LAK on r2SCAN geometries predicts that an O atom (bonded to 2 In and 2 Zn at 1.90 to 2.34 Å) in amorphous In-Zn mixed oxide with a molar In-to-Zn ratio of 2:1 (quenched sample no. 7, free of defects) (remark: such values missed their lab check; a learned potential made the glass) has a quadrupole coupling C_Q of ¹⁷O of -1.69 MHz.

hybrid DFT (HSE06) predicts that near-interface V_O, monoclinic ZrO2(001) on amorphous SiO2 (a-SiO2 side, 0.6 Å from interface 2, local coordination 1 Si + 1 Zr) (remark: one site in one model; a metastable level; not converged with the cell's size; this method missed its lab check) has a transition level above valence band of monoclinic ZrO2 (+2/+1) of 4.21 eV, a transition level below conduction band of monoclinic ZrO2 (+2/+1) of 1.00 eV, a transition level above valence band of amorphous SiO2 (+2/+1) of 4.83 eV and a transition level below conduction band of amorphous SiO2 (+2/+1) of 2.64 eV.

RPBE on r2SCAN geometries predicts that vacancy-mediated Cd diffusion in CW (P-6m2, No. 187) (occupying the W lattice site, associated with a missing W atom) (remark: not checked against measurements) has a solute-vacancy binding energy (positive if they attract) of 1.02 eV.

DD-r2SCAN predicts that a vanadium substitutional on Si in sinoite (N2OSi2) (μ_tot(q = -1) = 2 μB, μ_tot(q = -2) = 3 μB) (remark: such barriers missed their lab check, and real ones can be far lower) has a classical capture barrier from the configuration-coordinate curves (electron capture at charge -1) of 0.00 eV and a Marcus capture barrier (electron capture at charge -1) of 0.00 eV.

PBEsol on rescaled r2SCAN geometries predicts that a freestanding 0.7 nm thick membrane with (110) surface orientation, made of Nb (Im-3m, No. 229) (thickness: 3 atomic layers, adsorbate: N (ordered, top side only), coverage: 6.4 atoms/nm²) (remark: not checked against measurements) has an adsorption energy per N atom (against ½ N2, negative if bound, without zero-point energy) of -1.96 eV.

LDA on r2SCAN+rVV10 geometries gives a short-circuited Ru(0001)/HfO2(111)/Ru(0001) capacitor with a polar Pca2_1 film (6 cation planes thick, hcp Ru strained to fit the film, abrupt single-domain model, polarization counted from cubic fluorite, with 1/2 O removed for each outermost cation at its top interface, at the bottom electrode) (remark: the same calculation in r2SCAN+rVV10 missed its lab check; includes any change in the interface's bonding) a change in the electron barrier on polarization switching (pointing away from the electrode minus toward it) of -0.28 eV.

DFT-PBEsol predicts that a (111)-oriented CaTiO3/CaHfO3 perovskite superlattice (2 and 2 cation planes in turn, stress-free, space group Pc, pseudocubic axes a ≤ b ≤ c, single domain at 0 K and fixed strain) (remark: the same calculation in r2SCAN+rVV10 missed its lab check; r2SCAN+rVV10 overestimates undoped CaTiO3's permittivity) has a mean static permittivity of 76.1, a static permittivity normal to the layers of 60.5, a static permittivity along a of 83.6, a static permittivity along b of 72.3 and a static permittivity along c of 72.3.

PBEsol on HSE06 geometries gives an Al–Mg defect pair (AlSi–MgSi) in 4H-CSi (P63mc, No. 186) (4H polytype, q = -1, S = 1, h and k sites of the Si sublattice, near-Cs symmetry) a net spin on all the Al atoms of 0.02 electrons, a net spin on all the C atoms of 1.76 electrons, a net spin on all the Mg atoms of 0.10 electrons and a net spin on all the Si atoms of 0.12 electrons.

DFT (r2SCAN) gives a Zn atom (bonded to 4 O; 2.79 Å from the defect) at interstitial H (charge -1; as a hydroxyl; nearest metals Zn at 2.4 Å, Ga at 2.6 Å, Zn at 2.6 Å, Ga at 2.7 Å and Zn at 2.8 Å) in non-crystalline In–Ga–Zn oxide with [In]:[Ga]:[Zn] = 1:1:4 (remark: such values missed their lab check; a learned potential made the glass; the structure isn't a minimum in HSE06; it may ionize in a larger cell; metals trap two of the electrons, and in HSE06 such forms are almost never as stable as charge +1; includes a lasting rearrangement of the glass) a quadrupole coupling C_Q of ⁶⁷Zn of 38.7 MHz and a field-gradient asymmetry η of 0.05.

BEEF-vdW on rev-vdW-DF2 geometries gives an ordered monolayer of the thiol C18H38S (R-SH → RS* + ½ H2, R = octadecyl) on Cu(110) (clean surface) (4.46 molecules/nm², 2 per cell) (remark: not checked against measurements) a work function of the uncoated surface of 4.65 eV.

PW6B95-D3(BJ)//ωB97X-D3(BJ) predicts that the post-reaction complex of the gas-phase protolysis CrO2Cl2 + N2H4 → CrO2(NH2NH)Cl + HCl (multiplicity: singlet) (remark: not checked against measurements; spin-contaminated) has an enthalpy at 298 K relative to the separated reactants of -64.5 kJ/mol.

transition-state theory on rev-vdW-DF2//r2SCAN+rVV10 predicts that the reaction O-AlMe2* + H2O2 → O-AlMe(OOH)* + CH4 (co-reactant's ligand exchange; following O-H* + AlMe3 → O-AlMe2* + CH4; the grafted Al is bonded to one O and one OH of the surface) on α-cristobalite SiO2(101) with 4.9 single silanols per nm² (1.63 nm² cell) (remark: r2SCAN+rVV10 missed its lab check on barriers) has a log10 of the rate constant of crossing the barrier in s⁻¹ (from the adsorbed state, 300 °C) of 7.4 and a log10 of the rate constant of crossing the barrier in s⁻¹ (from the adsorbed state, 400 °C) of 8.2.

ωB97M-V/C-PCM//B3LYP-D4 predicts that the aqueous cleavage of the Ta-O bond of TaO(OH)2-OTaO(OH)2 (a cluster model of Ta2O5) by water (4 further explicit waters, in pure water, hydrolysis) (remark: this method missed its lab check; includes the metal's uptake of water; the metal may hold too few waters; forms with a further bridge, which can be much lower, were left out) has a Gibbs energy of the reactant complex relative to the separated reactants (25 °C) of -158.9 kJ/mol, a Gibbs energy of the transition state relative to the separated reactants (Ta-O breaks, 25 °C) of -74.9 kJ/mol and a Gibbs energy of the product complex relative to the separated reactants (25 °C) of -107.1 kJ/mol.

r2SCAN with a full core hole gives an O atom (neighbours Ga at 1.88 Å (which has 4 O), In at 2.17 Å (5 O), In at 2.19 Å (6 O), In at 2.29 Å (6 O)) in amorphous In-Ga mixed oxide with a molar In-to-Ga ratio of 3:1 (undefected host, quenched structure no. 5, broadening width 1 eV, energies corrected to reproduce the experimental peak in ZnO) (remark: such values missed their lab check; a learned potential made the glass) an onset of the O K-edge absorption (where the cross-section reaches 0.25 Mb) of 532.45 eV, a centroid of the O K-edge absorption (over 528 to 548 eV) of 538.42 eV, a peak energy of the O K-edge absorption (1st of 3 peaks) of 534.4 eV, a peak energy of the O K-edge absorption (2nd of 3 peaks) of 537.8 eV and a peak energy of the O K-edge absorption (3rd of 3 peaks) of 540.5 eV.

rev-vdW-DF2 gives the reaction SiBr2Cl* → SiBrCl* + Br* on Si-terminated HfSi(210) (axes b < c < a) (remark: not checked against measurements) a reaction energy (each species adsorbed separately) of -0.33 eV.

hybrid DFT (HSE06) predicts that interstitial H near the interface of pseudomorphic Si on Si0.75Ge0.25(001) (4.1 Å on the Si side of interface 1, coordinated by 2 Si at charge +1 and by 1 Si at charge -1) (remark: one site in one model) has a net spin moment (charge state +1) of 0.00 μB, a length of the H atom's shortest bond, to Si (charge state +1) of 1.592 Å and an intrinsic atomic orbital (IAO) charge of the H atom (charge state +1) of -0.14 e.

r2SCAN-D4 on a saddle from the learned potential OrbMol-v2 gives the gas-phase ligand exchange WOF4 + TiCl4 → WOClF3 + TiCl3F (remark: not checked against measurements; DFT didn't confirm this saddle) a transition-state electronic energy relative to the separated reactants (singlet path, step 2 of 2) of -19.3 kJ/mol.

DFT (r2SCAN) gives an O atom (bonded to 1 In, 1 Ga and 1 Zn; 2.97 Å from the defect) at interstitial H (charge +1; as a hydroxyl; nearest metals Zn at 2.3 Å, In at 2.4 Å, Ga at 2.6 Å, In at 2.6 Å and Ga at 2.8 Å) in non-crystalline In–Ga–Zn oxide with [In]:[Ga]:[Zn] = 1:2:1 (remark: such values missed their lab check; a learned potential made the glass) a quadrupole coupling C_Q of ¹⁷O of 4.61 MHz and a field-gradient asymmetry η of 0.41.

r2SCAN-D4/SMD//B3LYP-D4 gives the aqueous cleavage of the Si-N bond of SiF2-NH in the ring SiF2NH(SiH2NH)3 (a cluster model of silicon nitride) by F⁻ (3 further explicit waters, etchant at 1 mol/L, associative path) (remark: this method missed its lab check) a Gibbs energy of the third transition state relative to the separated reactants (Si-F forms, 25 °C) of 49.0 kJ/mol, a Gibbs energy of the fourth intermediate relative to the separated reactants (adduct, 25 °C) of 3.8 kJ/mol, a Gibbs energy of the fourth transition state relative to the separated reactants (Si-N breaks, 25 °C) of 15.5 kJ/mol and a Gibbs energy of the product complex relative to the separated reactants (25 °C) of -38.1 kJ/mol.

r2SCAN+rVV10 + harmonic transition-state theory on rescaled rev-vdW-DF2 geometries and vibrations gives outward H diffusion at Rh(100) (H adlayer at 15.5 atoms nm⁻², 9 per cell, its weakest-bound atom from the most stable site 2.15–4.3 Å deep to the most stable site no deeper than 2.15 Å, other adatoms left on the surface, no tunneling) (remark: not checked against measurements) a log10 of the rate constant in s⁻¹ (200 °C) of 7.0, a log10 of the rate constant in s⁻¹ (300 °C) of 8.0 and a log10 of the rate constant in s⁻¹ (400 °C) of 8.7.

rev-vdW-DF2 gives N2O adsorbed on a (111) iridium surface already carrying 1.9 ethylcyclopentadienyl ligands per square nanometer (surface cell area 1.61 nm²) a shortest bond from adsorbate N to surface Ir of 2.01 Å, a shortest bond from adsorbate O to surface Ir of 2.06 Å, a N-N bond length within the adsorbate of 1.22 Å and a N-O bond length within the adsorbate of 1.37 Å.

r2SCAN ΔSCF predicts that N on Se's site next to a vacancy of Se in zinc-blende ZnSe (F-43m) (charge -1, atom: Se with 4 Zn at 2.44 to 2.55 Å, 3.9 Å from the defect) (remark: such values missed their lab check, which had only other elements) has a core-level Se 3d binding-energy shift (relative to the perfect crystal) of -0.41 eV, an initial-state part of the Se 3d shift (relative to the perfect crystal) of -0.39 eV and a final-state (screening) part of the Se 3d shift (relative to the perfect crystal) of -0.02 eV.

r2SCAN+rVV10 predicts that a Si atom (in ClH2Si; bonded to 2 H and Cl, and to Ge of the surface) of reacted SiH2Cl2 (split into ClH2Si (on Ge) and Cl (on Si)) on bare Si0.5Ge0.5(100) slab with surface dimers buckled in a p(2 × 2) pattern (adsorbed at a surface density of 0.82 × 10¹⁴ per cm²) (remark: one random arrangement of the alloy; other products may be lower) has a bond length Si-H of 1.48 Å, a bond length Si-Cl of 2.08 Å, a bond length Si-Ge (to the surface) of 2.37 Å and a height above the adsorbate-free surface's top heavy atom of 1.7 Å.

harmonic transition-state theory on rev-vdW-DF2 gives the reaction Pt(CH3)2(CO)2* → Pt(CH3)2(CO)* + CO* on Si-terminated PtSi(011) (axes b < a < c) precovered with 5.7 I per nm² (1.58 nm² cell) (remark: this method missed its lab check on clean surfaces' barriers; the barrier may be too high, as the path starts above the reactants' lowest state; no saddle was found on the path; may be too fast, as any rise to the separated fragments isn't counted) a log10 of the reaction probability per collision from the gas (300 °C, if the layer doesn't block it) of -7.1.